GePt4Si3 (No. 6) was studied in r2SCAN+SOC (remark: doubtful: it includes the strain energy of another functional's geometry), where its energy of mixing ΔE_mix (reference states: PtSi and PtGe, both in space group Pnma) equals 4.416 meV per atom.